According to SevenNet-l3i5 (machine-learned potential), Al1 In6 Sb7 in R3 (remark: without LO-TO splitting) has a highest zone-center phonon of 257 cm⁻¹.

At the DFT (PBE) level, Al1 O6 Pb2 Ta1 in P4/mmm (remark: without LO-TO splitting) shows a highest zone-center phonon of 702 cm⁻¹.

According to DFT (PBE), a freestanding sheet of copper iodide (remark: without LO-TO splitting) has a highest zone-center phonon of 161 cm⁻¹.

According to PET-OMAD-S+D3(BJ) (machine-learned potential), Al1 As6 B5 in P-6m2 (remark: without LO-TO splitting) has a highest zone-center phonon of 746 cm⁻¹.

According to SevenNet-0 (machine-learned potential), CsSb4F13 in I-4 (remark: without LO-TO splitting) has a highest zone-center phonon of 545 cm⁻¹.

According to DFT (PBEsol), TiSiO4 in Cmmm (-0.75% biaxial strain in the (010) plane) (remark: without LO-TO splitting) has a highest zone-center phonon of 862 cm⁻¹.

At the MACE-MPA-0+D3(BJ) (machine-learned potential) level, GaAlSe3 in R32 (remark: without LO-TO splitting) shows a highest zone-center phonon of 287 cm⁻¹.

According to revPBE, Al1 Mo1 N2 in P-3m1 (fixed CrMoN2 cell) (remark: without LO-TO splitting) has a highest zone-center phonon of 710 cm⁻¹.